Calculated properties

compound & case & theory & remark & result & expt. \\
\hline
a-Si$_3$N$_4$ with 4.3 NH$_2$/nm² and 4.3 NH/nm² & reaction N-[C2H6ClSi]* + Hf(NMe2)4 → N-Hf(NMe2)3* + [C2H6ClSi]NMe2 (Hf(NMe2)4 = tetrakis(dimethylamido)hafnium) at a full inhibitor layer of dichlorodimethylsilane (bound by SiMe2Cl2 + H* → SiC2H6Cl* + HCl; 2.6 per nm²), less one molecule per cell,, cell footprint 1.16 nm² & HSE06-D3(BJ)//r2SCAN+rVV10 & not checked against measurements; a higher saddle may lie on the way; an unconfirmed saddle; its edge-sharing tetrahedra may be unusually reactive; one patch of a glass that a learned potential made; the slab has a lower form & transition-state energy (relative to the separated reactants) 2.16 eV; activation barrier (from the adsorbed state) 3.13 eV & - \\
aqueous cleavage of the Si-O bond of Si(OH)3-OH by NH2OH (by its O) & 3 additional explicit waters, etchant concentration 1 mol/L, associative mechanism, alternative to the lowest-energy path located & LC-ωPBE-D3(BJ)/SMD//B3LYP-D4 & this method missed its lab check; a structure keeps a stray imaginary mode & Gibbs energy barrier at 25 °C (largest rise from the reactants or any minimum reached first) 75.2 kJ/mol & - \\
Ta(C$_2$H$_5$)Cl$_4$* + H* → TaCl$_4$* + C$_2$H$_6$* on Al-terminated Al$_3$Ta(110) & - & r2SCAN+rVV10//rev-vdW-DF2 & this method puts whole depositions too far uphill; the program warned about an electronic state & reaction energy (each species adsorbed separately) -1.39 eV & - \\
NaCl-type SnAs & - & r2SCAN meta-GGA & - & lattice constant a 5.750 Å & a = 5.725 Å (rock salt) \\
amorphous InGaZnO$_4$ quenched at 3 K/ps & Zn atom (bonded to 4 O; 3.51 Å from the defect) at an O vacancy holding one H (charge -1; as H on metal; the missing O was bonded to 2 In and 1 Zn; nearest metals Zn at 1.4 Å, Ga at 1.5 Å, In at 2.4 Å, Zn at 2.9 Å and Zn at 3.5 Å) & r2SCAN meta-GGA & not checked against measurements; a learned potential made the glass; metals trap two of the electrons, and in HSE06 such forms are almost never as stable as charge +1; without the cell's charged background, about 0.2 eV higher per unit of positive charge; with the core hole its sign may differ & initial-state Zn 1s binding-energy shift (relative to its element's mean in the defect-free film) 0.01 eV; initial-state Zn 1s binding-energy shift (relative to the same atom without the defect) -0.54 eV & - \\
gas-phase reaction [AlH2(OH)]2 → 2 AlH2(OH) & - & a collision-limit estimate on ωB97M-V//PBE0-D3(BJ) & not checked against measurements & log10 of an upper bound on the high-pressure rate constant in s⁻¹ (200 °C) -6.2; log10 of an upper bound on the high-pressure rate constant in s⁻¹ (300 °C) -1.8; log10 of an upper bound on the high-pressure rate constant in s⁻¹ (400 °C) 1.2 & - \\
α-cristobalite SiO2(101) with 4.9 single silanols per nm² & reaction O-SiHCl2* + H → O-SiHCl* + HCl (ligand's removal by a hydrogen atom; following O-H* + SiHCl3 → O-SiHCl2* + HCl; the grafted Si is bonded to one O of the surface), 1.63 nm² cell & r2SCAN+rVV10 & - & highest occupied level of the slab (before the step, relative to vacuum) -8.08 eV; lowest unoccupied level of the slab (before the step, relative to vacuum) -1.37 eV; change in the cell's outward dipole (at the transition state, from the surface before the step) 0.01 e Å & - \\
the reaction Cu(acac)* → Cu(CH3C(O)CHC(CH2)O)* + H* on Cu(111) & acac: acetylacetonate & optB88-vdW//rev-vdW-DF2 & the same calculation in rev-vdW-DF2 missed its lab check & activation barrier from the adsorbed reactant 1.38 eV & - \\
(100)-oriented Cu$_2$O carrying 5.6 OH/nm² in bridge sites (simulating copper's native oxide) relative to an amorphous SiO$_2$ substrate carrying 4.1 OH/nm² & initial uptake of dicarbonyl(methylcyclopentadienyl)(nitrosyl)molybdenum with no inhibitor, precursor pressure at the surface 10 Pa & transition-state theory on rev-vdW-DF2//r2SCAN+rVV10 (no better than guessing on published processes) & this method missed its lab check on sticking probabilities; first steps on ideal surfaces, not a film's selectivity; one patch of a glass that a learned potential made; the slab has a lower form; this approach missed its lab check on selectivity & log10 of the uptake rate on oxidised Cu over that on SiO2 (150 °C) 2.9; log10 of the uptake rate on oxidised Cu over that on SiO2 (250 °C) 2.2; log10 of the uptake rate on oxidised Cu over that on SiO2 (350 °C) 1.8 & - \\
an O vacancy near the interface of HfO2/SiO2 on Si(110) & 0.3 Å into the amorphous SiO2 from interface 1, the upper (110) face of Si against SiO2, total charge 0, reaction: Si-Si + H2 → Si-H + H-Si & HISS + transition-state theory with a kT/h prefactor & one path at one site in one model; not checked against measurements & log10 of the zero-point-corrected forward rate per second (at 125 °C) -2.0; log10 of the zero-point-corrected forward rate per second (at 400 °C) 4.3; log10 of the zero-point-corrected reverse rate per second (at 125 °C) -19.2; log10 of the zero-point-corrected reverse rate per second (at 400 °C) -5.9 & - \\
amorphous Ga2O3 & Ga atom (bonded to 4 O; 3.69 Å from the defect) at an O vacancy (charge +2; the missing O was bonded to 3 Ga; nearest metals Ga at 2.1 Å, Ga at 2.4 Å, Ga at 3.0 Å, Ga at 3.2 Å and Ga at 3.5 Å) & r2SCAN meta-GGA & such values missed their lab check; a learned potential made the glass; the structure isn't a minimum in HSE06; includes a lasting rearrangement of the glass; the sign means little, as η is near 1 & quadrupole coupling C_Q of ⁷¹Ga -15.5 MHz; field-gradient asymmetry η 0.94 & - \\
gaseous WO2H(OiPr)⁺ & doublet, cation of: hydrido(isopropoxo)dioxotungsten & ωB97X-D3(BJ) & - & zero-point energy 2.979 eV & - \\